Simulation summary

When the (100) facet of Cu₆Sn₅ [C2/c] is calculated with DFT (r2SCAN), the workfunction is 4.53 eV.
We ran DFT (r2SCAN) on the (022̄1) facet of Zr₂NiAl₃ [R3̄m] and found that its workfunction is 3.94 eV.
We ran DFT (r2SCAN) on the (31-1) surface of Sr2RhHfO6 [C2/m] and found that its workfunction is 5.13 eV.
We ran DFT (r2SCAN) on the (101̄) facet of Zr₃ON [C2/m] and found that its workfunction is 2.98 eV.
We ran DFT (r2SCAN) on the (100) facet of Nd₄SbTe₃ [I4/mmm] and found that its workfunction is 3.15 eV.
We ran DFT (r2SCAN) on the (001) facet of CuSi [Immm] and found that its workfunction is 3.99 eV.
When the (02-21) surface of MnCuSb2 [P-3m1] is calculated with DFT (r2SCAN), the workfunction is 4.42 eV.
We ran r²SCAN+rVV10 on the (331) facet of Ti₂ReHg [Fm3̄m] and found that its workfunction is 4.27 eV.